Calculated properties

Calculations on CsNaCuI3 (space group Cmcm, No. 63) with r²SCAN+rVV10 yield a low-frequency dielectric constant of 6.1. With r²SCAN+rVV10, we obtain for Ca(SCN)Cl (space group Pnma, No. 62) a low-frequency dielectric constant of 7.7. Calculations on Be2B3P7O24 (space group P2/c) with r²SCAN+rVV10 yield a low-frequency dielectric constant of 5.4. Calculations on CaBe2P2 (space group P-3m1, No. 164) with r²SCAN+rVV10 yield a low-frequency dielectric constant of 14.0. With r2SCAN, we obtain for Cs2KScF6 (space group Fm-3m, No. 225) a low-frequency dielectric constant of 8.4. Calculations on LiNdTi2O6 (space group Pmc21, No. 26) with r2SCAN yield a low-frequency dielectric constant of 35.4. As measured, Li0.5Nd0.5TiO3 (alloy) has a static permittivity of 82 (ceramic, microwave frequency). With r2SCAN, we obtain for MgIn2S4 (space group Fd-3m) a low-frequency dielectric constant of 11.4. Calculations on RaCaPb2F8 (space group P4/mmm) with r2SCAN yield a low-frequency dielectric constant of 28.8. With PBEsol, we obtain for RbCdScTe3 (space group Cmcm, No. 63) a low-frequency dielectric constant of 19.9. With r2SCAN, we obtain for KBi2VO6 (space group R3) a low-frequency dielectric constant of 40.8. Calculations on CuPtPS2 (space group Cmc21, No. 36) with r2SCAN yield a low-frequency dielectric constant of 19.5. With r2SCAN, we obtain for Na3MoO4Cl (space group P4/nmm, No. 129) a low-frequency dielectric constant of 6.0.